Calculated properties

| Crystal | System | Theory | Remark | Isotropic component of the tin-119 hyperfine tensor [MHz] | ¹¹⁹Sn dipolar hyperfine coupling T (A∥ = a_iso + 2T) [MHz] |
|---|---|---|---|---|---|
| rutile tin(IV) oxide | indium at the tin position next to indium at the tin position, charge -1, spin 1/2, about Cs symmetry, nucleus: Sn with 6 O at 2.03 to 2.07 Å, 4.68 Å from the atom with the most spin | HSE06 | the isotropic part lacks core polarization | 16.1 | 0.43 |